When Si on Ga's site next to a vacancy of Ga in zinc-blende GaP in F-43m (charge 0, spin 1, about Cs symmetry, nucleus: P with 4 Ga at 2.36 to 2.39 Å, 3.85 Å from the atom with the most spin, mean of 2 alike) is calculated with r2SCAN on HSE06 geometries (remark: the isotropic part lacks core polarization), the ³¹P Fermi contact hyperfine constant is 23.4 MHz and the axial hyperfine parameter b of phosphorus-31 (with A∥ = a + 2b) is 7.91 MHz.